r²SCAN+U predicts that NiP$_2$TeO$_8$ [P$\bar{1}$, no. 2] has a gap slope with pressure of -78.5 meV/GPa, a calculated gap slope with log volume of 1.32 eV, a calculated least direct gap slope with log volume of 1.35 eV, a log moment slope with log volume of 0.00 and a hydrostatic bulk modulus of 16.8 GPa.